SnCdZn6Se8 (P-42m) was studied in LMBJ, where its electron effective mass equals 0.31 m_e.

Within PBEsol, Hf₂PbCaO₆ (Imm2, No. 44) is found to have an electron effective mass of 0.52 m_e.

Within r2SCAN, LaGeNO2 (Imma) is found to have an electron effective mass of 0.64 m_e.

Within rVV10, ZrLa₂MgO₆ (C2/m, No. 12) (remark: doubtful) is found to have an electron effective mass of 2.37 m_e.

Ba₃Na₃P₂Sb (P-62m, No. 189) was studied in mBEEF (remark: doubtful: the cell isn't fully relaxed), where its electron effective mass equals 0.40 m_e.

Within r2SCAN, Zn₃Hg₂S₂Te₃ (Imm2, No. 44) (remark: doubtful: the gap is so narrow that the bands may be inverted) is found to have an electron effective mass of 0.06 m_e.

Within rMS-RPBEl, Mg2SnGeP4 (I-4) (remark: doubtful) is found to have an electron effective mass of 0.20 m_e.

CdNa₂STe (P3m1, No. 156) was studied in rVV10, where its electron effective mass equals 0.12 m_e.

In₂CuAgSe₂S₂ (P1, No. 1) was studied in r2SCAN+rVV10+SOC, where its electron effective mass equals 0.06 m_e.

Within optB88-vdW, Sr2SCl2 (P-3m1) (remark: doubtful: it relaxed to a cell whose proportions differ from the given one's by over 8%) is found to have an electron effective mass of 0.34 m_e.

Within r2SCAN, LaBS₃ (C2/m, No. 12) (remark: doubtful: two programs disagree under PBEsol) is found to have an electron effective mass of 0.80 m_e.

Within HSE06, AlNaAsH (P6₃mc, No. 186) is found to have an electron effective mass of 0.34 m_e.

BaNa₂O₂ (P-3m1, No. 164) was studied in r2SCAN, where its electron effective mass equals 0.39 m_e.

Within PBEsol, SrCaMgTeO6 (Cm) is found to have an electron effective mass of 0.49 m_e.

Within r2SCAN, HgNa₂GeSSe₃ (Cm, No. 8) is found to have an electron effective mass of 0.17 m_e.

Cd₄HgSSe₄ (R3m, No. 160) was studied in r2SCAN, where its electron effective mass equals 0.06 m_e.

SnInAgO₄ (I-4, No. 82) was studied in HSE06, where its electron effective mass equals 0.31 m_e.

NaLiGa2Te4 (I-4) was studied in mBEEF, where its electron effective mass equals 0.32 m_e.

Within PBEsol, TiSiC₂ (P3m1, No. 156) (remark: doubtful) is found to have an electron effective mass of 0.26 m_e.

Within LDA, GeSi4C5 (Imm2) (remark: doubtful) is found to have an electron effective mass of 0.30 m_e.

CaTl₂F₄ (I4/mmm, No. 139) was studied in LDA, where its electron effective mass equals 0.49 m_e.

Within vdW-DF3-opt1, ScGaLi₂O₄ (P2/m, No. 10) is found to have an electron effective mass of 0.49 m_e.

SnAl₂O₅ (Cmcm, No. 63) was studied in HLE17, where its electron effective mass equals 0.46 m_e.

Within r2SCAN+D3(BJ), Mg2ZnN2 (C2/m) is found to have an electron effective mass of 0.22 m_e.